Formula & Case & Method & Remark & Binding energy E$_b$ of the aluminum 2p3/2 level with respect to the vacuum level on a scale anchored to one measured peak [eV] \\
\hline
non-crystalline Al$_2$O$_3$ carrying 7.2 fluorine atoms per nm² of surface & surface Al atom (bonded to 4 O; 2.9 Å below the surface's top heavy atom; one of 2 alike) & PBEsol ΔSCF on r2SCAN+rVV10 geometries & its lab check passed, but had no case like this; one small patch, and a learned potential made the glass; the surface is metastable, as it has a lower form; its calibration, in a metal, may not carry over & 80.31 \\